Computed values

layered lithium chromium oxide (R-3m) / hybrid DFT (HSE06) / net magnetization 0.00 μB/atom
tetragonal RuMnSr2O6 (I4/m) / DFT (r2SCAN) (remark: the magnetic order is undecided) / net magnetization 0.00 μB/atom
cubic Ca3AsBr3 (Pm-3m) / DFT-PBE / net magnetization 0.00 μB/atom
orthorhombic AlPd2Y6 (Immm) / DFT-PBE / net magnetization 0.00 μB/atom
L12 Pt3Zn (Pm-3m) / DFT (r2SCAN) / net magnetization 0.00 μB/atom
orthorhombic HfNa2Cs2Te4 (C222) / hybrid DFT (HSE06) / net magnetization 0.00 μB/atom
tetragonal ZrLa2N2S2 (I4/mmm) / r2SCAN+rVV10 / net magnetization 0.00 μB/atom
cubic Li7N2I (Fd-3m) / DFT (r2SCAN) / net magnetization 0.00 μB/atom